Sb2Se2S (C2/m) was studied in rev-vdW-DF2, where its bulk modulus K equals 38 GPa.
Within SevenNet-l3i5 (machine-learned potential), Ba2LaRuS3O3 (Fmm2) is found to have a mean atomic volume of 21 Å³/atom.
Rh substituting for Co in ZrIrCo4 (F-43m) (1 of 16 replaced) was studied in optB88-vdW, where its electronic density of states near the Fermi level (within about 0.4 eV) equals 1.344 states/eV per atom, its spin polarization near the Fermi level equals -53.17 %, its total spin magnetic moment of the cell equals 22.54 μB and its max. atomic spin moment m_s equals 1.429 μB.
Within optB88-vdW, the (110) surface of full-Heusler TiRu2Si (6.3 Å slab) is found to have an electronic density of states near the Fermi level (within about 0.2 eV) of 0.615 states/eV per atom.